According to r2SCAN+rVV10, butyl(dimethylamino)dimethylsilane adsorbed on amorphous SiO2 with 4.1 OH per nm² (1.45 nm² cell) (remark: one patch of a glass that a learned potential made; the slab has a lower form) has a change in surface dipole moment per simulation cell upon adsorption (positive when its positive end faces outward) of 0.45 e Å, a ZPE correction to E$_{ads}$ of 0.03 eV and a harmonic ΔS of adsorption at 250 °C and 1 bar of -222 J/(mol K).